TM gives rhombohedral ZrNbCN (space group R3m) a formation energy of -1.21 eV per atom.

LDA gives tetragonal ordered Ba$_{0.5}$Sr$_{0.5}$ZnSi$_{0.75}$Ge$_{0.25}$ (space group I4mm) (remark: doubtful) a mean density of states in a window of roughly ±0.4 eV centred on E$_{F}$ of 0.201 states/eV per atom.